Calculated properties

formula  symmetry  system  method  remark  result
Ni₅Co₅Y₂  No. 47  Pt replacing Co (Pt_Co) (next to 3 Co and 5 Ni), 1 in 10  r2SCAN  -  density of electronic states g(E) within roughly 0.4 eV on either side of the Fermi level 0.817 states/eV per atom; DOS spin polarization near EF -61.45 %; total spin moment per cell 19.36 Bohr magnetons; largest single-site spin moment (m_max) 1.944 Bohr magnetons
Co5Ni  P-62m  (10-10) surface, 7.4 Å film  r2SCAN  -  E_surf 2.55 J/m²
CuAgIn4Sb2Se4  C222  -  r2SCAN  -  excess enthalpy over a mechanical mixture of I4̄m2 CuIn₂SbSe₂ and I4̄m2 AgIn₂SbSe₂ -3.248 meV per atom
Rh₄Ir₅  No. 139  (001) face, 3.8 Å film  MACE-MPA-0 (machine-learned potential)  -  E_surf 2.47 J/m²
Al₂InSb₃  No. 44  (010) face, 20.0 Å film  HSE03  -  valence band maximum below the vacuum level 5.01 eV
AsS₂  -  neutral S vacancy defect (Vac_S) (next to 1 S) in a sheet, 30-atom cell, S-rich  vdW-DF2  doubtful: it includes the strain energy of another functional's geometry  formation energy E_f 0.30 eV
ordered In₀.₈Al₀.₁Ga₀.₁P₀.₄Sb₀.₆  No. 5  -  r²SCAN+D3(BJ)  doubtful: it includes the strain energy of another functional's geometry  excess enthalpy over a mechanical mixture of Imm2 In₄AlP₂Sb₃ and Imm2 In₄GaP₂Sb₃ 0.256 meV per atom
ordered Cd₀.₄Zn₀.₆S₀.₆Se₀.₄  No. 160  (112̄0) face, 4.0 Å film  HSE06  -  computed minimum direct band gap 3.300 eV
monoclinic ZrO₂  No. 14  Pb replacing Zr (Pb_Zr), 1 in 8  PBEsol  -  lattice constant a 5.153 angstrom; b 5.235 angstrom; unit-cell parameter c 5.332 angstrom; average distance from the dopant site to its 7 nearest neighbors 2.220 angstrom; per-atom volume change ΔV/V0 1.761 %
MgSrGe  No. 62  (001) face, 16.9 Å film  r²SCAN+D3(BJ)  -  E_surf 0.92 J/m²
InGa3AlP5  Imm2  As substituting for P (site 3 of 5), 20% As  HSE06  -  lattice constant a 3.957 angstrom; b 3.947 angstrom; unit-cell parameter c 28.05 angstrom; average distance from the dopant site to its 4 nearest neighbors 2.510 angstrom; per-atom volume change ΔV/V0 2.234 %
AuLa₂Ge  No. 123  (110) face, 10.3 Å film  BEEF-vdW  doubtful: it includes the strain energy of another functional's geometry  E_surf 0.72 J/m²
Al₃Sr₃Ge₂SbO₁₄  No. 150  Na replacing Sr (Na_Sr), 1 in 6  r2SCAN  -  energy of substitution 5.83 eV
In₂Bi₂Sb₂Te₉  No. 8  2D sheet, 1 layer  r²SCAN+D3(BJ)  -  cleavage energy Ecl 0.32 J/m²
IrRbTe₂  No. 166  (112̄0) face, 6.2 Å film  SCAN  doubtful: it includes the strain energy of another functional's geometry  E_surf 0.61 J/m²
SnGe₁₁  No. 146  -  N12  -  density of electronic states g(E) within roughly 0.4 eV on either side of the Fermi level 0.062 states/eV per atom